PET-OMat-S (machine-learned potential) gives rhombohedral AlPbBa$_2$ (space group R3m) a formation energy from the elements of -0.28 eV/atom.